Calculated properties

crystal & symmetry & case & functional & remark & result \\
\hline
unsupported 6-cation-layer (010) slab cleaved from ferroelectric o-Hf0.5Zr0.5O2 (Pca21) & - & polarized along c, alternating planes of hafnium and zirconium, 1 oxygen per 27 Å² of each face exchanged for 2 fluorine apiece & r2SCAN+rVV10 & not checked against measurements; the k-mesh can miss a band edge & E_vac − E_CBM(bulk) averaged over both faces 4.34 eV \\
pristine β-Si3N4(0001) & - & band of the C-H stretch of CH3 bonded to N (the 2nd highest in wavenumber of 3 such; one mode per cell) at the reacting site after the step Hf(NEtMe)4 → Hf(NEtMe)3* + NEtMe*, 1.5 nm² surface cell & rev-vdW-DF2 & not checked against measurements; the product may have lower forms & IIR per cell (E ⊥ surface) 9.5 km/mol \\
pristine Co(0001) & - & reaction HfCl4 → HfCl3* + Cl* at a full inhibitor layer of 3-hexyne (bound by hexyne → C6H9* + ½ H2; 3.4 per nm²), less one molecule per cell,, surface cell area 1.47 nm² & optB88-vdW//r2SCAN+rVV10 & not checked against measurements; the top may be a constrained point on the way into the layer & transition-state energy relative to the separated reactants -0.59 eV; shift of the transition-state energy by the inhibitor, inhibited less uninhibited surface, each at its best site 1.16 eV \\
Si(100)-(2×1), with one H on each dimer atom, after replacing 5.1 H per nm² by F & - & removal of one surface atom as SiF2(g), 1.18 nm² cell & r2SCAN+rVV10 & not checked against measurements; an upper bound & removal energy of the most easily removed site found, with surface species providing any ligands 4.97 eV \\
glassy As2Se3 & - & reaction As-As + H2O → As-OH + H-As of one molecule with one As-As bond, at one 2.57 Å bond picked as typical, with the attacked As bonded to 2 Se and 1 As, and the leaving As to 2 Se and 1 As at angles of 96° and 97° to the bond & transition-state theory on r2SCAN+rVV10 & not checked against measurements; a learned potential made the glass; the highest of 2 saddles; a higher saddle may lie on the way; no tunnelling or back reaction & log₁₀ A (pre-exponential factor A in s⁻¹, with zero-point correction, 900 °C) 12.6 \\
monoclinic HfO2 & P21/c & Al on Hf's site next to interstitial F, charge -2, on the O site with 3 Hf at 2.04 to 2.14 Å & DFT-r2SCAN & such values missed their lab check & initial-state ΔEB(O 1s), defective minus perfect crystal, for a single atom 3.2 Å from the defect centre (lower signed value of 2 site types there) -0.55 eV; O 1s BE(defective) − BE(pristine), initial state only, single atom, higher-valued of 2 kinds of site at 3.2 Å from the defect centre -0.47 eV; defect-induced change in the 1s binding energy of one oxygen atom 3.5 Å from the center of the defect (initial-state model, relative to the perfect crystal) -0.61 eV; initial-state ΔEB(O 1s), defective minus perfect crystal, for a single atom 3.7 Å from the defect centre (lower signed value of 2 site types there) -0.59 eV; O 1s BE(defective) − BE(pristine), initial state only, single atom, higher-valued of 2 kinds of site at 3.7 Å from the defect centre -0.38 eV; defect-induced change in the 1s binding energy of one oxygen atom 3.9 Å from the center of the defect (initial-state model, relative to the perfect crystal) -0.52 eV \\
sinoite (disilicon dinitride oxide) & - & copper dopant on a silicon site (Cu_{Si}), charge 0, spin 3/2, about C1 symmetry, nucleus: Si with 1 O at 1.61 Å and 3 N at 1.71 to 1.77 Å, 3.16 Å from the atom with the most spin & PBEsol on HSE06 geometries & the isotropic part lacks core polarization & A_iso(²⁹Si) 2.78 MHz; axial component b of the ²⁹Si hyperfine tensor (A∥ = a + 2b) -0.59 MHz \\
pristine Mo(110) & - & reaction MoCl5 → MoCl4* + Cl* at a full inhibitor layer of C6H6 (bound by C6H6 → C6H5* + ½ H2; 2.6 per nm²), surface cell area 1.54 nm² & optB88-vdW//r2SCAN+rVV10 & not checked against measurements; other bonds change too; the inhibitors move aside, over an unknown barrier & reaction energy from the separated reactants to the adsorbed products -3.14 eV \\